Relaxed structures from a DFT study of O on C's site at the 30° Shockley partial in C (Fd-3m)

They can include metastable forms and reference structures, such as a clean host or a free molecule. Learned potentials proposed many of the starting structures, and made any amorphous part.

The defect in the dipole's cell (C575O), relaxed in r2SCAN:
576
Lattice="13.4648 -12.3769 0.6472 12.7765 12.3769 -0.4994 0 0 10.0687" pbc="T T T"
C 7.856 4.359 -0.157
C 7.855 5.924 -0.174
C 10.811 3.855 -0.054
C 16.622 4.377 -0.072
C 12.255 5.911 -0.052
C 16.611 5.909 -0.084
C 9.326 6.437 -0.108
C 18.056 6.427 -0.127
C 9.338 7.991 -0.092
C 9.4 1.785 -0.021
C 13.774 1.8 0.018
C 10.846 2.312 -0.013
C 15.211 2.318 -0.004
C 15.181 3.858 -0.039
C 12.266 4.369 -0.041
C 13.71 6.421 -0.048
C 13.718 7.961 -0.034
C 10.815 8.492 -0.042
C 15.17 8.469 -0.043
C 10.855 10.036 0.006
C 15.193 10.009 -0.008
C 12.33 10.548 0.032
C 8.115 -0.292 0.135
C 12.395 -0.261 0.091
C 9.506 0.238 0.079
C 13.827 0.256 0.073
C 8.141 -1.854 0.207
C 16.836 -1.79 0.179
C 18.378 -4.355 0.314
C 6.736 -3.944 0.312
C 6.734 -2.457 0.303
C 5.28 -4.433 0.375
C 19.854 -3.815 0.384
C 19.85 -2.225 0.367
C 3.851 -1.861 0.468
C 21.382 -1.74 0.585
C 3.886 -0.282 0.56
C 2.505 0.25 0.623
C 2.63 1.816 0.742
C 25.882 -0.261 0.764
C 21.63 -0.162 0.77
C 24.465 0.271 0.794
O 20.42 0.509 0.78
C 4.13 2.317 0.805
C 4.162 3.865 0.866
C 20.307 1.904 1.012
C 21.706 2.408 0.963
C 21.697 3.921 0.996
C 5.644 4.361 0.98
C 7.119 6.452 1.047
C 8.606 3.846 1.141
C 18.794 4.395 1.109
C 18.786 5.921 1.109
C 6.025 -0.437 1.202
C 7.182 1.746 1.157
C 8.637 2.297 1.19
C 17.382 2.33 1.211
C 13.002 3.854 1.228
C 17.355 3.868 1.176
C 10.068 4.369 1.181
C 14.449 4.369 1.218
C 10.06 5.918 1.169
C 14.437 5.907 1.207
C 11.524 6.428 1.2
C 15.885 6.419 1.187
C 11.536 7.972 1.217
C 15.889 7.952 1.195
C 13 8.481 1.234
C 14.573 -0.257 1.344
C 11.655 0.252 1.338
C 16.002 0.264 1.323
C 11.591 1.796 1.271
C 15.949 1.806 1.258
C 13.035 2.313 1.263
C 13.035 10.024 1.276
C 14.493 10.537 1.279
C 11.756 -10.538 1.379
C 13.211 -10.026 1.384
C 13.242 -8.483 1.428
C 14.703 -7.974 1.447
C 13.233 -3.859 1.445
C 13.197 -2.318 1.413
C 10.286 -1.816 1.421
C 14.639 -1.801 1.407
C 10.225 -0.271 1.364
C 18.706 -0.3 1.379
C 7.345 0.203 1.353
C 10.36 -7.953 1.464
C 10.357 -6.424 1.478
C 14.712 -6.431 1.467
C 11.803 -5.911 1.46
C 16.174 -5.921 1.5
C 11.788 -4.374 1.453
C 16.162 -4.376 1.492
C 8.885 -3.884 1.496
C 17.622 -3.856 1.534
C 8.86 -2.346 1.466
C 17.586 -2.318 1.492
C 19.049 -1.747 1.533
C 19.117 -6.448 1.623
C 7.457 -5.941 1.558
C 7.45 -4.42 1.556
C 6.008 -1.911 1.55
C 20.591 -4.354 1.69
C 4.557 -3.92 1.657
C 4.572 -2.395 1.672
C 22.071 -3.855 1.796
C 4.738 0.213 1.794
C 22.102 -2.3 1.852
C 23.605 -1.811 1.919
C 1.785 -0.271 1.863
C 0.367 0.259 1.898
C 23.719 -0.247 2.039
C 22.315 0.302 2.08
C 4.865 1.766 2.06
C 22.383 1.86 2.188
C 6.385 2.249 2.305
C 19.533 2.35 2.343
C 6.384 3.826 2.288
C 19.522 3.885 2.337
C 20.964 4.41 2.284
C 7.854 5.924 2.343
C 7.857 4.358 2.359
C 16.625 4.375 2.443
C 16.613 5.908 2.432
C 9.324 6.438 2.408
C 18.059 6.424 2.387
C 9.335 7.994 2.425
C 9.392 1.783 2.499
C 13.776 1.799 2.534
C 18.106 1.819 2.466
C 10.843 2.309 2.505
C 15.213 2.317 2.512
C 10.81 3.853 2.463
C 15.183 3.857 2.477
C 12.265 4.368 2.475
C 12.255 5.911 2.465
C 13.711 6.422 2.469
C 13.72 7.963 2.482
C 10.812 8.493 2.475
C 15.175 8.472 2.472
C 10.848 10.037 2.524
C 15.206 10.014 2.507
C 12.323 10.548 2.55
C 13.915 -10.55 2.629
C 12.4 -0.261 2.607
C 16.708 -0.248 2.625
C 9.466 0.24 2.61
C 13.832 0.256 2.59
C 18.117 0.273 2.579
C 11.049 -10.013 2.667
C 15.388 -10.035 2.655
C 11.072 -8.475 2.705
C 15.425 -8.492 2.706
C 12.522 -7.966 2.698
C 12.528 -6.427 2.715
C 13.981 -5.915 2.72
C 9.616 -4.389 2.742
C 13.968 -4.374 2.714
C 11.055 -3.866 2.712
C 15.42 -3.861 2.728
C 11.023 -2.326 2.681
C 15.382 -2.319 2.693
C 8.118 -1.836 2.729
C 12.457 -1.806 2.66
C 16.825 -1.795 2.706
C 8.023 -0.301 2.663
C 16.899 -7.988 2.757
C 8.183 -6.446 2.791
C 16.91 -6.437 2.778
C 9.628 -5.922 2.75
C 18.381 -5.924 2.846
C 18.375 -4.363 2.832
C 6.716 -3.902 2.832
C 6.701 -2.356 2.824
C 5.278 -4.425 2.891
C 19.85 -3.828 2.901
C 19.847 -2.26 2.886
C 3.886 -1.861 2.982
C 21.374 -1.771 3.103
C 3.99 -0.302 3.064
C 2.552 0.245 3.122
C 25.866 -0.262 3.285
C 21.513 -0.225 3.298
C 24.443 0.27 3.319
C 2.642 1.811 3.253
C 4.135 2.309 3.318
C 4.164 3.861 3.38
C 21.672 2.387 3.494
C 21.683 3.907 3.518
C 5.645 4.359 3.496
C 20.226 0.415 3.567
C 20.247 1.877 3.586
C 18.793 4.388 3.628
C 18.786 5.917 3.622
C 7.119 6.45 3.566
C 7.16 1.739 3.683
C 8.63 2.291 3.709
C 17.378 2.331 3.731
C 8.602 3.843 3.659
C 13.002 3.854 3.744
C 17.353 3.867 3.694
C 10.067 4.367 3.698
C 14.449 4.369 3.734
C 10.059 5.917 3.685
C 14.437 5.906 3.723
C 11.524 6.427 3.716
C 15.884 6.418 3.702
C 15.887 7.949 3.712
C 11.536 7.971 3.733
C 13.001 8.48 3.749
C 11.658 0.252 3.847
C 11.593 1.796 3.786
C 15.945 1.806 3.779
C 13.035 2.313 3.779
C 13.036 10.023 3.789
C 14.496 10.536 3.79
C 11.746 -10.54 3.901
C 13.206 -10.026 3.903
C 13.239 -8.484 3.946
C 13.195 -2.32 3.932
C 10.287 -1.816 3.932
C 14.634 -1.803 3.928
C 10.231 -0.27 3.871
C 14.562 -0.258 3.871
C 18.931 -0.221 3.855
C 7.27 0.201 3.937
C 15.984 0.261 3.854
C 10.351 -7.961 3.984
C 14.702 -7.974 3.965
C 10.353 -6.429 3.996
C 14.712 -6.43 3.985
C 11.8 -5.914 3.978
C 16.175 -5.919 4.018
C 11.786 -4.376 3.971
C 16.165 -4.372 4.01
C 8.886 -3.885 4.007
C 13.231 -3.861 3.963
C 8.861 -2.347 3.977
C 17.596 -2.302 4.009
C 19.062 -1.754 4.045
C 19.117 -6.45 4.14
C 7.457 -5.943 4.066
C 7.45 -4.422 4.061
C 17.628 -3.849 4.051
C 20.59 -4.359 4.209
C 4.553 -3.923 4.178
C 4.563 -2.403 4.207
C 5.983 -1.908 4.16
C 22.071 -3.859 4.318
C 22.098 -2.306 4.376
C 23.598 -1.812 4.439
C 1.795 -0.272 4.367
C 4.659 0.219 4.377
C 0.375 0.259 4.401
C 5.97 -0.435 4.524
C 23.694 -0.25 4.564
C 22.264 0.299 4.626
C 4.844 1.775 4.589
C 22.361 1.853 4.713
C 6.378 2.26 4.826
C 6.381 3.829 4.807
C 20.959 4.414 4.806
C 19.522 2.369 4.894
C 19.516 3.898 4.873
C 7.856 4.358 4.877
C 7.855 5.922 4.86
C 16.611 5.909 4.947
C 9.326 6.435 4.925
C 18.056 6.424 4.902
C 9.338 7.988 4.942
C 9.4 1.785 5.013
C 18.108 1.829 4.989
C 10.846 2.312 5.02
C 15.209 2.319 5.03
C 10.811 3.855 4.98
C 15.18 3.858 4.994
C 12.266 4.369 4.992
C 16.621 4.378 4.96
C 12.255 5.91 4.981
C 13.71 6.421 4.985
C 13.718 7.961 4.999
C 10.815 8.49 4.99
C 15.17 8.469 4.989
C 10.855 10.032 5.038
C 15.193 10.008 5.025
C 13.919 -10.55 5.141
C 12.392 -0.262 5.126
C 16.745 -0.247 5.121
C 9.506 0.238 5.113
C 13.822 0.255 5.11
C 18.173 0.286 5.084
C 13.772 1.8 5.052
C 12.33 10.546 5.063
C 11.039 -10.018 5.187
C 15.391 -10.037 5.169
C 11.066 -8.478 5.223
C 15.426 -8.493 5.221
C 12.52 -7.968 5.215
C 12.527 -6.427 5.232
C 13.981 -5.915 5.238
C 13.968 -4.373 5.231
C 11.053 -3.865 5.229
C 15.422 -3.858 5.245
C 11.02 -2.325 5.198
C 15.385 -2.316 5.209
C 8.14 -1.855 5.241
C 12.454 -1.806 5.178
C 16.833 -1.791 5.219
C 8.115 -0.292 5.169
C 16.9 -7.99 5.273
C 8.181 -6.439 5.309
C 16.911 -6.437 5.294
C 9.626 -5.92 5.268
C 9.613 -4.387 5.259
C 18.377 -4.361 5.35
C 6.735 -3.945 5.344
C 6.734 -2.457 5.337
C 18.381 -5.924 5.363
C 5.28 -4.434 5.405
C 19.851 -3.829 5.42
C 19.846 -2.255 5.406
C 3.852 -1.862 5.5
C 21.373 -1.767 5.637
C 3.886 -0.283 5.592
C 2.507 0.25 5.655
C 25.882 -0.263 5.791
C 24.464 0.268 5.826
C 2.632 1.815 5.775
C 4.131 2.317 5.839
C 21.507 -0.215 5.898
C 4.162 3.864 5.9
C 21.669 2.389 6.022
C 21.683 3.912 6.038
C 5.644 4.36 6.015
C 18.785 4.416 6.146
C 18.781 5.931 6.141
C 7.12 6.449 6.083
C 6.025 -0.438 6.236
C 7.182 1.746 6.191
C 20.229 1.907 6.151
C 8.637 2.297 6.224
C 17.371 2.34 6.248
C 8.606 3.846 6.176
C 17.349 3.877 6.21
C 10.069 4.368 6.215
C 10.06 5.917 6.203
C 14.437 5.907 6.24
C 11.525 6.426 6.234
C 15.885 6.42 6.22
C 15.889 7.952 6.228
C 11.591 1.796 6.305
C 15.944 1.81 6.293
C 13.034 2.314 6.298
C 13.001 3.855 6.262
C 14.448 4.37 6.252
C 11.538 7.97 6.25
C 13.001 8.479 6.267
C 13.038 10.022 6.308
C 14.495 10.536 6.311
C 11.755 -10.541 6.413
C 13.211 -10.027 6.417
C 13.196 -2.319 6.448
C 14.637 -1.801 6.443
C 10.224 -0.271 6.398
C 14.569 -0.257 6.38
C 18.883 -0.209 6.373
C 7.345 0.203 6.387
C 11.653 0.252 6.373
C 15.996 0.265 6.358
C 13.242 -8.484 6.462
C 10.352 -7.958 6.501
C 14.704 -7.974 6.481
C 10.354 -6.427 6.513
C 14.713 -6.43 6.501
C 11.8 -5.913 6.495
C 16.176 -5.918 6.534
C 11.787 -4.375 6.487
C 16.165 -4.371 6.527
C 8.885 -3.883 6.53
C 13.232 -3.859 6.479
C 8.859 -2.345 6.5
C 17.594 -2.301 6.525
C 10.285 -1.815 6.455
C 20.212 0.433 6.498
C 7.455 -5.936 6.592
C 7.45 -4.418 6.589
C 17.628 -3.848 6.568
C 6.008 -1.911 6.584
C 19.052 -1.751 6.559
C 19.117 -6.45 6.658
C 20.594 -4.361 6.725
C 4.557 -3.919 6.69
C 4.572 -2.395 6.705
C 22.078 -3.865 6.834
C 4.738 0.212 6.828
C 22.112 -2.319 6.889
C 1.79 -0.272 6.893
C 0.376 0.259 6.927
C 23.616 -1.819 6.95
C 23.748 -0.254 7.064
C 22.363 0.279 7.124
C 4.865 1.765 7.094
C 22.396 1.857 7.22
C 6.385 2.248 7.34
C 6.385 3.826 7.323
C 20.961 4.426 7.322
C 19.507 2.452 7.396
C 19.503 3.939 7.386
C 7.857 4.358 7.394
C 7.855 5.923 7.379
C 9.327 6.435 7.444
C 18.056 6.433 7.422
C 9.392 1.783 7.534
C 18.096 1.848 7.505
C 10.843 2.31 7.539
C 15.211 2.32 7.548
C 10.81 3.854 7.498
C 15.181 3.859 7.512
C 12.265 4.369 7.51
C 16.621 4.38 7.479
C 12.255 5.911 7.499
C 16.611 5.913 7.467
C 13.711 6.422 7.503
C 9.339 7.989 7.461
C 13.721 7.963 7.516
C 10.817 8.489 7.509
C 15.175 8.472 7.507
C 15.206 10.014 7.541
C 12.4 -0.26 7.641
C 16.724 -0.243 7.64
C 9.466 0.24 7.644
C 13.83 0.257 7.624
C 18.121 0.286 7.591
C 13.775 1.801 7.569
C 10.858 10.031 7.556
C 12.331 10.546 7.582
C 13.92 -10.549 7.66
C 11.056 -10.013 7.698
C 15.39 -10.035 7.687
C 11.074 -8.473 7.738
C 15.426 -8.491 7.74
C 12.524 -7.964 7.731
C 12.529 -6.425 7.748
C 13.969 -4.372 7.748
C 11.055 -3.864 7.746
C 11.023 -2.325 7.715
C 15.385 -2.315 7.726
C 12.457 -1.805 7.694
C 16.831 -1.788 7.736
C 8.023 -0.301 7.697
C 16.901 -7.987 7.791
C 8.184 -6.436 7.826
C 16.911 -6.435 7.812
C 9.628 -5.917 7.784
C 13.983 -5.913 7.754
C 9.616 -4.386 7.776
C 15.423 -3.857 7.762
C 8.118 -1.835 7.763
C 18.382 -5.922 7.88
C 5.276 -4.42 7.926
C 18.38 -4.359 7.866
C 6.716 -3.9 7.867
C 19.857 -3.827 7.934
C 6.7 -2.355 7.858
C 19.859 -2.258 7.917
C 3.886 -1.861 8.016
C 21.403 -1.774 8.139
C 3.991 -0.302 8.099
C 2.554 0.245 8.156
C 20.277 0.433 8.221
C 25.886 -0.262 8.313
C 21.602 -0.219 8.342
C 24.48 0.268 8.342
C 2.643 1.811 8.287
C 4.136 2.31 8.352
C 4.165 3.862 8.414
C 21.69 2.4 8.513
C 21.693 3.919 8.547
C 5.645 4.36 8.53
C 20.263 1.909 8.565
C 7.12 6.452 8.601
C 7.16 1.739 8.718
C 8.63 2.291 8.744
C 8.602 3.843 8.694
C 17.351 3.876 8.732
C 10.067 4.367 8.733
C 18.787 4.418 8.667
C 10.06 5.916 8.721
C 18.781 5.933 8.663
C 15.884 6.419 8.739
C 15.887 7.95 8.748
C 18.966 -0.204 8.821
C 11.593 1.797 8.821
C 15.946 1.81 8.814
C 13.035 2.314 8.814
C 17.377 2.337 8.769
C 13.002 3.855 8.779
C 14.448 4.37 8.77
C 14.437 5.907 8.758
C 11.525 6.426 8.752
C 11.538 7.971 8.768
C 13.002 8.48 8.785
C 13.038 10.023 8.824
C 14.497 10.537 8.826
C 11.764 -10.538 8.928
C 13.215 -10.024 8.934
C 10.232 -0.27 8.906
C 14.568 -0.256 8.9
C 11.658 0.252 8.882
C 15.993 0.265 8.878
C 13.244 -8.481 8.979
C 10.358 -7.953 9.015
C 14.705 -7.972 8.998
C 10.357 -6.423 9.029
C 14.714 -6.428 9.018
C 11.803 -5.911 9.012
C 11.788 -4.374 9.004
C 16.168 -4.368 9.043
C 8.886 -3.882 9.041
C 13.232 -3.859 8.997
C 8.861 -2.345 9.011
C 13.196 -2.318 8.965
C 17.603 -2.292 9.038
C 10.287 -1.815 8.966
C 14.637 -1.801 8.96
C 7.269 0.201 8.972
C 7.456 -5.935 9.101
C 16.178 -5.916 9.051
C 7.45 -4.417 9.096
C 17.634 -3.843 9.084
C 19.077 -1.735 9.064
C 19.118 -6.448 9.174
C 20.593 -4.354 9.244
C 4.553 -3.922 9.214
C 4.562 -2.402 9.243
C 5.983 -1.907 9.195
C 22.076 -3.859 9.354
C 22.111 -2.306 9.407
C 1.798 -0.272 9.403
C 4.659 0.219 9.412
C 0.38 0.259 9.437
C 23.615 -1.814 9.468
C 5.97 -0.434 9.56
C 23.745 -0.248 9.575
C 22.356 0.3 9.611
C 4.844 1.775 9.623
C 22.399 1.865 9.722
C 6.381 3.829 9.841
C 20.967 4.421 9.834
C 6.378 2.26 9.86
C 19.544 2.38 9.884
C 19.522 3.906 9.891
C 18.127 1.827 10.022
C 16.752 -0.244 10.139
C 18.201 0.285 10.112
C 13.922 -10.549 10.176
C 11.058 -10.01 10.21
C 15.392 -10.036 10.203
C 12.525 -7.964 10.248
C 11.021 -2.324 10.232
C 15.387 -2.315 10.24
C 12.456 -1.805 10.211
C 11.077 -8.471 10.253
C 15.427 -8.492 10.256
C 16.901 -7.989 10.307
C 8.184 -6.434 10.342
C 12.53 -6.425 10.265
C 16.911 -6.435 10.328
C 9.629 -5.916 10.301
C 13.983 -5.913 10.271
C 9.615 -4.385 10.294
C 13.97 -4.372 10.264
C 11.054 -3.864 10.263
C 15.423 -3.858 10.279
C 18.383 -5.921 10.396
